Simulation summary

RPBE//r²SCAN+rVV10 gives the removal of one surface atom as TiCl4(g) on HCl-covered tetragonal SrTiO₃(001), SrO-terminated, at 14.9 HCl per nm², starting from the bare surface (1.21 nm² cell) (remark: not checked against measurements; a lower structure may exist; a rebuilt layer, which a real surface needn't reach; an upper bound) a minimum removal energy over the sites sampled, any ligands coming from the surface of 2.48 eV.
HSE06//r²SCAN+rVV10 gives the removal of one surface atom as GaCl3(g) on GaN(10-10), with one NH2 on each top Ga and one H on each top N, after replacing 6.1 NH2 per nm² by Cl (0.99 nm² cell) (remark: not checked against measurements; an upper bound) a minimum removal energy over the sites sampled, any ligands coming from the surface of 5.21 eV.
RPBE//r²SCAN+rVV10 gives the removal of one surface atom as SiF(g) on 4H-polytype SiC(000-1) with a single H on each top C atom, after it has adsorbed 2.0 HF per nm² (0.98 nm² cell) (remark: not checked against measurements; a rebuilt layer, which a real surface needn't reach; an upper bound; on the hexagonally stacked one of this polytype's two terraces) a minimum removal energy over the sites sampled, any ligands coming from the surface of 8.02 eV.
RPBE//r²SCAN+rVV10 predicts that the removal of one surface atom as Au(g) on H/Au(100) with 0.7 H atoms nm⁻² adsorbed on the originally clean surface (1.34 nm² cell) (remark: not checked against measurements; an upper bound) has a minimum removal energy over the sites sampled, any ligands coming from the surface of 2.90 eV.